DFT results

We ran PET-MAD-S 1.6 (machine-learned potential) on the (11-20) facet of rhombohedral GaAlPSb (R3m) (4.1 Å thick film) and found that its surface energy is 0.64 J m⁻². We ran PBE on a Hf atom occupying a Ti lattice site (HfTi) (site 1 of 3) in monoclinic ordered Zr<sub>0.5</sub>Ti<sub>0.5</sub>N (Pm) (1 out of 6) and found that its D(E) averaged from about 0.4 eV below to about 0.4 eV above E<sub>F</sub> is 0.407 states/eV per atom. We ran PBE on a (010) surface slab of Ga<sub>2</sub>AlNP<sub>2</sub> (film thickness ~7 Å, plane indexed on the ordered lattice, Sb replacing the outermost P atoms) and found that its EA is 3.62 eV. When the (100) facet of monoclinic Nb<sub>2</sub>CO<sub>2</sub>Se (P2<sub>1</sub>) (10.9 Å thick film) is calculated with HSE06@PBE, the EA is 5.23 eV. When tetragonal Ga<sub>3</sub>SbS<sub>4</sub> (I4/mmm) is calculated with PBE, the bulk modulus B<sub>0</sub> is 60 GPa. We ran PBEsol on the (100) facet of orthorhombic InAl<sub>2</sub>SbAs<sub>2</sub> (Imm2) (8.4 Å thick film) and found that its calculated VBM–CBM gap is 0.79 eV. We ran PBE on the (100) facet of triclinic HfWO<sub>4</sub> (P-1) (15.0 Å thick film) and found that its D(E) averaged from about 0.2 eV below to about 0.2 eV above E<sub>F</sub> is 0.318 states/eV per atom. We ran HSE06@PBE on trigonal ordered SnS<sub>1.5</sub>Se<sub>0.5</sub> (P3m1) and found that its calculated largest E<sub>g</sub> near the Fermi energy is 1.259 eV and its calculated energy separation between the highest filled and lowest empty states is 1.259 eV.